First-principles data

vdW-DF2 run on AlMe3 adsorbed on bare CoSi2(111), ending in a Si-Co-Si trilayer, coverage 0.91 per nm², intact (remark: not checked against measurements; at best metastable, as a reacted form is lower in r2SCAN+rVV10) finished: E(adsorbate/surface) − E(surface) − ½E(Al2Me6) = 0.31 eV
HSE06-D3//r²SCAN+rVV10 run on AlMe2Cl adsorbed on amorphous Si2N2O with 1.7 NH2, 3.4 OH and 3.4 NH per nm², coverage 0.85 per nm², intact (remark: not checked against measurements; one small patch, and a learned potential made the glass; the surface is metastable, as it has a lower form) finished: adsorption energy referenced to ½ [Me2AlCl]2 = -0.99 eV
HSE06-D3//r²SCAN+rVV10 run on AlMe3 adsorbed on hydroxylated α-Al2O3(0001), with 5.1 terminal OH and 5.1 bridging OH per nm², coverage 0.73 per nm², intact (remark: not checked against measurements) finished: E(adsorbate/surface) − E(surface) − ½E(Al2Me6) = -0.94 eV
RPBE//r²SCAN+rVV10 run on bare (001) face of GaAs with the β-type centered (4×4) reconstruction, reaction As2(g) → As2* (adsorption of a growth species), 1.28 nm² cell (remark: not checked against measurements; a bond of the slab itself opens; includes a rearrangement of the surface) finished: adsorption energy E(surface + adsorbate) − E(surface) − E(free adsorbate) = -0.27 eV
r²SCAN+rVV10 run on BH₃ adsorbed on a bare NiSi(010) slab, Pnma convention with the shortest lattice constant along b, coverage 0.89 per nm², intact (remark: not checked against measurements; the thin slab distorts; the surface is metastable, as it has a lower form) finished: adsorption energy using one-half the total energy of free B₂H₆ as the zero = -0.97 eV
rev-vdW-DF2 run on AlCl₃ on TiN(111) terminated by a complete O layer in the following N positions, with H on one third of the O, coverage 1.08 per nm², intact (remark: not checked against measurements; an idealized termination) finished: adsorption energy using one-half the total energy of free Al₂Cl₆ as the zero = -1.69 eV
RPBE on rescaled rev-vdW-DF2 geometries run on atomic silicon on Ir(100), 1.7 Si atoms/nm², most stable site (remark: the same calculation in rev-vdW-DF2 missed its lab check on pure metals; the real surface reconstructs, unlike this one) finished: adsorption energy (Si taken from solid Si, negative if exothermic) = -2.14 eV
rev-vdW-DF2//r²SCAN+rVV10 run on AlMe2Cl adsorbed on 4H-SiC(000-1), with one H on each top C atom, coverage 1.02 per nm², intact (remark: not checked against measurements) finished: adsorption energy referenced to ½ [Me2AlCl]2 = 0.22 eV
ωB97M-V//r²SCAN+rVV10 run on H-terminated GaN(0001̄), reaction GaCl(g) → GaCl* (adsorption of a growth species), H on three top atoms in four, 1.05 nm² cell (remark: not checked against measurements) finished: adsorption energy E(surface + adsorbate) − E(surface) − E(free adsorbate) = -1.50 eV
r²SCAN+rVV10 on rescaled rev-vdW-DF2 geometries run on atomic oxygen on Pt(111), 2.1 O atoms/nm², most stable site (remark: the same calculation in rev-vdW-DF2 missed its lab check on pure metals) finished: reaction energy for H₂O(g) → O(ads) + H₂(g) (negative if exothermic) = 1.07 eV
RPBE-D3//r²SCAN+rVV10 run on AlCl3 adsorbed on bare In0.5Ga0.5As(110), coverage 0.69 per nm², intact (remark: the same calculation in r2SCAN+rVV10 missed its lab check; the alloy is an ordered stand-in) finished: adsorption energy using one-half the total energy of free Al₂Cl₆ as the zero = -1.30 eV
HSE06-D3//r²SCAN+rVV10 run on AlMe3 adsorbed on bare Ge(100), with buckled dimers (p(2×2)), coverage 0.78 per nm², intact (remark: the same calculation in r2SCAN+rVV10 missed its lab check; at best metastable, as a reacted form is lower in r2SCAN+rVV10) finished: E(adsorbate/surface) − E(surface) − ½E(Al2Me6) = -0.38 eV
r²SCAN+rVV10 run on clean InN(112̄0) surface, reaction GaCH3(g) → GaCH3* (adsorption of a growth species), 1.40 nm² cell (remark: not checked against measurements) finished: adsorption energy E(surface + adsorbate) − E(surface) − E(free adsorbate) = -2.76 eV
rev-vdW-DF2 on r²SCAN+rVV10 geometries run on one He atom on free-standing monolayer h-BN with a ten-atom hole (two fused rings) whose 8 rim atoms each carry one H, the relaxed defect's two sides differ, and one is called the upper (remark: r2SCAN+rVV10 missed its lab check on the few such cases measured) finished: adsorption energy (in its physisorption well on the upper side, negative if bound) = -0.025 eV
r²SCAN+rVV10 on rescaled rev-vdW-DF2 geometries run on adatom of nitrogen on the IrAl(110) surface terminated by a mixed aluminum–iridium layer, 2.0 N atoms/nm², most stable site (remark: the same calculation in rev-vdW-DF2 missed its lab check on pure metals) finished: E_ads(N) vs. NH₃(g) − 3/2 H₂(g) (exothermic if < 0) = 1.17 eV
RPBE-D3(0) on r²SCAN+rVV10 geometries run on one H2 molecule on free-standing pristine monolayer 1H-MoSe2 (remark: r2SCAN+rVV10 missed its lab check on the few such cases measured) finished: energy of the physisorbed state relative to the separated adsorbate and surface = -0.060 eV
r²SCAN+rVV10 run on AlCl3 adsorbed on amorphous HfO2 with 6.7 F per nm², coverage 0.84 per nm², intact (remark: not checked against measurements; one small patch, and a learned potential made the glass; the surface is metastable, as it has a lower form) finished: adsorption energy using one-half the total energy of free Al₂Cl₆ as the zero = -1.63 eV
HSE06-D3(BJ) on r²SCAN+rVV10 geometries run on unsupported defect-free hexagonal BL SiO₂ carrying a single xenon atom (remark: r2SCAN+rVV10 missed its lab check on the few such cases measured) finished: energy of the physisorbed state relative to the separated adsorbate and surface = -0.210 eV, E(in-pore minimum) − E(sheet) − E(free gas) = 0.93 eV
r²SCAN+rVV10 run on clean Si(001)-(2×1) surface with As as the topmost atomic layer, reaction GaCl(g) → GaCl* (adsorption of a growth species), 2.36 nm² cell (remark: not checked against measurements) finished: adsorption energy E(surface + adsorbate) − E(surface) − E(free adsorbate) = -0.73 eV
RPBE-D3(0) on r²SCAN+rVV10 geometries run on HCl/h-BN (single molecule, free-standing monolayer, vacancy of one N and its three neighbours, 6 rim atoms replaced by O) (remark: r2SCAN+rVV10 missed its lab check on the few such cases measured) finished: energy of the physisorbed state relative to the separated adsorbate and surface = -0.340 eV
HSE06-D3(BJ)//r²SCAN+rVV10 run on clean mixed-dimer InP(001)-(2×4) surface, reaction InCH3(g) → InCH3* (adsorption of a growth species), 2.77 nm² cell (remark: not checked against measurements; includes a rearrangement of the surface) finished: adsorption energy E(surface + adsorbate) − E(surface) − E(free adsorbate) = -1.72 eV
RPBE-D3//r²SCAN+rVV10 run on AlMe3 adsorbed on fluorinated anatase TiO2(001), with 4.7 terminal F per nm², coverage 0.78 per nm², intact (remark: not checked against measurements; the real surface's reconstruction is left out; at best metastable, as a reacted form is lower in r2SCAN+rVV10) finished: E(adsorbate/surface) − E(surface) − ½E(Al2Me6) = -0.66 eV
r²SCAN+rVV10 run on AlCl₃ adsorbed on hydroxylated α-cristobalite SiO₂(101) with 4.9 single Si–OH groups per nm², coverage 0.61 per nm², intact (remark: this method missed its lab check) finished: adsorption energy using one-half the total energy of free Al₂Cl₆ as the zero = -1.00 eV
HSE06-D3(BJ) on r²SCAN+rVV10 geometries run on one He atom on free-standing pristine monolayer 1T-HfS2 (remark: r2SCAN+rVV10 missed its lab check on the few such cases measured) finished: energy of the physisorbed state relative to the separated adsorbate and surface = -0.022 eV